First-principles data

Within DD-PBE0 on HSE06 geometries, an oxygen vacancy defect paired with a zirconium dopant on a silicon site (Vac_O–Zr_Si) in alpha-quartz SiO2 (charge -1, spin 1/2, about C1 symmetry, nucleus: O with 2 Si at 1.61 to 1.62 Å, 3.55 Å from the atom with the most spin) is found to have an isotropic ¹⁷O hyperfine constant A_iso of -9.19 MHz, an anisotropic ¹⁷O hyperfine coupling constant b (A∥ = a + 2b) of -0.78 MHz, a ¹⁷O nuclear quadrupole coupling e²Qq/h of -5.57 MHz and a Voronoi spin population of the atom of 0.023 electrons.
An aluminum vacancy defect paired with a carbon dopant on an aluminum site (Vac_Al–C_Al) in alpha-Al2O3 (charge +3, spin 5/2, about C1 symmetry, nucleus: O with 3 Al at 1.89 to 2.00 Å, with the most spin, mean of 3 alike) was studied in DD-PBE0 on HSE06 geometries, where its isotropic ¹⁷O hyperfine constant A_iso equals -12.4 MHz, its anisotropic ¹⁷O hyperfine coupling constant b (A∥ = a + 2b) equals -25.2 MHz, its ¹⁷O nuclear quadrupole coupling e²Qq/h equals -13.1 MHz and its Voronoi spin population of the atom equals 0.830 electrons.
Within DD-PBE0 on HSE06 geometries, a gold dopant on a zinc site (Au_Zn) in ZnO (charge 0, spin 1/2, about Cs symmetry, nucleus: O with 3 Zn at 1.97 to 1.98 Å and 1 Au at 2.25 Å, 2.25 Å from the atom with the most spin) is found to have an isotropic ¹⁷O hyperfine constant A_iso of -73.3 MHz, an anisotropic ¹⁷O hyperfine coupling constant b (A∥ = a + 2b) of -36.6 MHz, a ¹⁷O nuclear quadrupole coupling e²Qq/h of -4.03 MHz and a Voronoi spin population of the atom of 0.219 electrons.
Within DD-PBE0 on HSE06 geometries, a vacancy of Hf in HfO2 (Pca21) (charge -3, spin 1/2, about C1 symmetry, nucleus: O with 4 Hf at 2.16 to 2.27 Å and 1 O at 2.20 Å, 2.2 Å from the atom with the most spin) (remark: this charge is never the stable one; the electron may be partly the host's own) is found to have an isotropic ¹⁷O hyperfine constant A_iso of -51.7 MHz, an anisotropic ¹⁷O hyperfine coupling constant b (A∥ = a + 2b) of -30.6 MHz, a ¹⁷O nuclear quadrupole coupling e²Qq/h of -2.49 MHz and a Voronoi spin population of the atom of 0.179 electrons.
Within r2SCAN on HSE06 geometries, an interstitial hydrogen atom paired with a nitrogen dopant on an oxygen site (H_i–N_O) in m-ZrO2 (charge +1, spin 1/2, on the O site with 3 Zr at a mean 2.09 Å, about C1 symmetry, nucleus: O with 3 Zr at 2.07 to 2.15 Å, 2.67 Å from the atom with the most spin) (remark: this charge is never the stable one; in a test radical the isotropic part was over 25% off the all-electron value) is found to have an isotropic ¹⁷O hyperfine constant A_iso of -3.96 MHz and an anisotropic ¹⁷O hyperfine coupling constant b (A∥ = a + 2b) of -3.57 MHz.
Within HSE06 hybrid DFT, an interstitial fluorine atom paired with an interstitial fluorine atom (F_i–F_i) in ZnGaInO4 (P2/m) (Ga and Zn ordered in rows, charge -1, spin 1/2, about Cs symmetry, nucleus: O with 2 Zn at 1.91 to 2.04 Å and 2 Ga at 1.93 to 2.05 Å, 2.44 Å from the atom with the most spin, mean of 2 alike) (remark: this charge is never the stable one) is found to have an isotropic ¹⁷O hyperfine constant A_iso of -10.5 MHz, an anisotropic ¹⁷O hyperfine coupling constant b (A∥ = a + 2b) of -9.09 MHz, a ¹⁷O nuclear quadrupole coupling e²Qq/h of -1.77 MHz, an asymmetry parameter η of 0.83, a Voronoi spin population of the atom of 0.048 electrons and a N_s↑ − N_s↓ in the atom's PAW sphere of 0.002 electrons.
Within DD-PBE0 on HSE06 geometries, an interstitial hydrogen atom (H_i) in Si2N2O (Cmc2_1) (charge 0, spin 1/2, about Cs symmetry, nucleus: O with 2 Si at 1.62 Å, 2.44 Å from the atom with the most spin) (remark: this charge is never the stable one) is found to have an isotropic ¹⁷O hyperfine constant A_iso of -16.1 MHz, an anisotropic ¹⁷O hyperfine coupling constant b (A∥ = a + 2b) of -3.58 MHz, a ¹⁷O nuclear quadrupole coupling e²Qq/h of -5.44 MHz and a Voronoi spin population of the atom of 0.020 electrons.
Al on Ti's site in rutile TiO2 (P42/mnm) (charge +1, spin 1, about Cs symmetry, nucleus: O with 1 Al at 1.95 Å and 2 Ti at 2.15 Å, with the most spin, mean of 2 alike) was studied in HSE06 hybrid DFT, where its isotropic ¹⁷O hyperfine constant A_iso equals -25.6 MHz, its anisotropic ¹⁷O hyperfine coupling constant b (A∥ = a + 2b) equals -65.0 MHz, its ¹⁷O nuclear quadrupole coupling e²Qq/h equals -14.1 MHz, its asymmetry parameter η equals 0.08, its Voronoi spin population of the atom equals 0.874 electrons and its N_s↑ − N_s↓ in the atom's PAW sphere equals 0.013 electrons.